First-principles data

r2SCAN+rVV10 gives Mo(CO)6 adsorbed on a full inhibitor layer of isopropanol (bound by iPrOH → C3H7O* + ½ H2; 5.0 per nm²), less one molecule per cell, on pristine (100) surface of TiN (slab cell with a surface area of 1.78 nm²) a shortest oxygen–titanium distance, from the molecule to the surface of 2.21 Å, a height of the precursor Mo atom above the topmost heavy atom of the undisturbed layer of 0.5 Å and a q_Bader of the adsorbed molecule of -0.49 e.